We ran r2SCAN+D3(BJ)-ATM on K3TaO8 (I-42m) ((001) in-plane biaxial strain of -1.5%) and found that its calculated smallest valence-to-conduction band gap at the same k-point is 4.127 eV.